DFT results

1. Nb₆PtGa in I4/mmm, no. 139, (100) slab, 9.5-Å-thick slab: HSE06 hybrid DFT WF 4.58 eV
2. CoNiSi₂ in P2₁, no. 4, (100) slab, 13.2-Å-thick slab: r2SCAN+rVV10 WF 5.11 eV
3. LaSc₂NO₂ in P3̄m1, no. 164, (112̄0) slab, 9.7-Å-thick slab: HSE06 hybrid DFT WF 2.47 eV
4. Rh3CoGa4 in P4/mmm, (110) surface, 8.4 Å film: DFT (PBEsol) WF 4.98 eV
5. TiWNi₂Si₂ in P2₁/m, no. 11, (010) slab, 7.2-Å-thick slab: GAM WF 4.44 eV
6. Y₃Pd₃Ag₂ in P6₃/mcm, no. 193, (101̄1) slab, 11.0-Å-thick slab: DFT (PBEsol) WF 3.59 eV
7. Ta4Mo5 in I4/mmm, (110) surface, 13.6 Å film: rev-vdW-DF2 WF 4.86 eV
8. TiRhCu in I4mm, no. 107, (110) slab, 8.9-Å-thick slab: HSE03 WF 4.39 eV
9. Mg₂Pd₂In₃ in C2/m, no. 12, (100) slab, 13.7-Å-thick slab: r2SCAN+SOC WF 4.07 eV
10. Co₄NiCu in P3m1, no. 156, (112̄0) slab, 6.1-Å-thick slab: r2SCAN meta-GGA WF 4.45 eV
11. Sc₃Pt₂Al in Immm, no. 71, (100) slab, 3.5-Å-thick slab: DFT (PBEsol) WF 3.05 eV
12. Au₂Ag₃Zn₆ in C2/m, no. 12, (001) slab, 10.0-Å-thick slab: WC WF 4.37 eV
13. Cu₂SnBr₆, neutral Cu-on-Sn antisite in a sheet, supercell size: 36 atoms: r2SCAN meta-GGA WF 6.17 eV
14. Te in Pm3̄m, no. 221, (001) slab, 6.5-Å-thick slab: r2SCAN meta-GGA WF 4.88 eV; vs experimental value: Te (A8, P3121): work function = 4.73 eV (thermionic)
15. In₂SbSe in P4/mmm, no. 123, (110) slab, 14.8-Å-thick slab: BEEF-vdW WF 4.54 eV
16. HfN, (112̄0) thin film, thickness: approx. 8 Å: r2SCAN meta-GGA WF 3.71 eV
17. LiNbO3-type LiReO₃, (112̄0) slab, 10.1-Å-thick slab: HSE12 WF 5.09 eV
18. Sr₂PdIn₂Sn₄ in I4/mmm, no. 139, (101) slab, 5.7-Å-thick slab: HSE06 hybrid DFT WF 3.22 eV
19. La4Y4Sc in I4/mmm, (100) surface, 10.6 Å film: vdW-DF3-opt1 WF 3.14 eV
20. TiV2C2, (11-20) film, about 7 Å thick (on the ordered crystal's own axes): DFT (PBEsol) WF 3.67 eV
21. Ta₆RhPt₅ in Immm, no. 71, (001) slab, 5.9-Å-thick slab: HISS WF 4.67 eV
22. LaY3In2 in Pmc21, (110) surface, 4.7 Å film: DFT (PBEsol) WF 3.42 eV
23. Au₆CuAl₂ in Fmmm, no. 69, (001) slab, 6.2-Å-thick slab: r2SCAN meta-GGA WF 4.73 eV
24. PtNi₃Si₄ in P2₁/m, no. 11, (001) slab, 11.3-Å-thick slab: DFT (PBEsol) WF 4.58 eV
25. YTi₂Ir₂ in I4/mmm, no. 139, (100) slab, 6.3-Å-thick slab: DFT-LDA WF 4.18 eV
26. Ni5Al3 in Pbam, (100) surface, 12.4 Å film: BLYP WF 3.79 eV
27. Y₂RhPd in Fm3̄m, no. 225, (110) slab, 4.8-Å-thick slab: DFT (PBEsol) (remark: doubtful) WF 3.17 eV
28. NbFeNi2 in I4/mmm, (100) surface, 9.0 Å film: optB86b-vdW WF 4.51 eV
29. WCo3, (100) film, about 8 Å thick ({0001} on the underlying hexagonal axes), with Ir for the outermost Co: DFT (PBEsol) WF 5.42 eV
30. HfZr₂Se₃Te₃ in Cm, no. 8, nanosheet, 1 monolayer: r2SCAN+D3(BJ) WF 5.00 eV
31. Zr₃Au in P4/mmm, no. 123, (110) slab, 9.0-Å-thick slab: DFT (PBEsol) WF 3.92 eV
32. RuZn₄ in I4/m, no. 87, (110) slab, 8.8-Å-thick slab: HSE06 hybrid DFT WF 3.37 eV